First-principles data

r2SCAN+D3(BJ)-ATM predicts that Ba3Al2MoO9 [P-3m1] has a formation energy of -3.02 eV atom⁻¹.
revTPSS predicts that the magnesium copper aluminum germanide Mg3CuAl3Ge2 [P-62m, no. 189] has a formation energy of -0.20 eV atom⁻¹.
RPA@r2SCAN predicts that the indium zinc hafnium nitride In2ZnHfN4 [Pm, no. 6] has a formation energy of -0.48 eV atom⁻¹.
LDA predicts that the beryllium mercury sulfide BeHg2S3 [Imm2, no. 44] (remark: doubtful: it includes the strain energy of another functional's geometry) has a formation energy of -0.51 eV atom⁻¹.